Simulation summary

According to DFT (r2SCAN), ruthenium impurity atoms dissolved in VN (vanadium nitride) [P-6m2] (element-rich limits at μ_i = μ_i(pure element) or where a vacancy formation energy reaches zero, other compounds neglected) (remark: this method missed its lab check; this route is in doubt) has an activation energy for N-vacancy-mediated diffusion at equilibrium under V-rich conditions, referenced to the most stable site of 6.79 eV and an equilibrium activation energy for diffusion by the N vacancy mechanism, relative to its most stable site (N-rich limit) of 14.92 eV.
According to PBEsol on r2SCAN geometries, cobalt impurity atoms dissolved in NbN (niobium nitride) [P-6m2] (element-rich limits at μ_i = μ_i(pure element) or where a vacancy formation energy reaches zero, other compounds neglected) (remark: the same calculation in r2SCAN missed its lab check; this route is in doubt) has an activation energy for N-vacancy-mediated diffusion at equilibrium under Nb-rich conditions, referenced to the most stable site of 4.98 eV and an equilibrium activation energy for diffusion by the N vacancy mechanism, relative to its most stable site (N-rich limit) of 12.97 eV.
At the optB86b-vdW on r2SCAN geometries level, dissolved Pt in ZrN [Fm-3m] (rich limits set by the pure elements or spontaneous vacancies, ignoring other compounds) (remark: the same calculation in r2SCAN missed its lab check) shows an activation energy for N-vacancy-mediated diffusion at equilibrium under Zr-rich conditions, referenced to the most stable site of 3.46 eV and an equilibrium activation energy for diffusion by the N vacancy mechanism, relative to its most stable site (N-rich limit) of 9.04 eV.
At the PBEsol on r2SCAN geometries level, silicon impurity atoms dissolved in TaN (tantalum nitride) [P-6m2] (element-rich limits at μ_i = μ_i(pure element) or where a vacancy formation energy reaches zero, other compounds neglected) (remark: the same calculation in r2SCAN missed its lab check; may not be converged with the cell's size; this route is in doubt) shows an activation energy for N-vacancy-mediated diffusion at equilibrium under Ta-rich conditions, referenced to the most stable site of 6.03 eV and an equilibrium activation energy for diffusion by the N vacancy mechanism, relative to its most stable site (N-rich limit) of 13.67 eV.
According to optB86b-vdW on r2SCAN geometries, zinc impurity atoms dissolved in TiN (titanium nitride) [Fm-3m] (element-rich limits at μ_i = μ_i(pure element) or where a vacancy formation energy reaches zero, other compounds neglected) (remark: the same calculation in r2SCAN missed its lab check) has an activation energy for N-vacancy-mediated diffusion at equilibrium under Ti-rich conditions, referenced to the most stable site of 3.69 eV and an equilibrium activation energy for diffusion by the N vacancy mechanism, relative to its most stable site (N-rich limit) of 11.24 eV.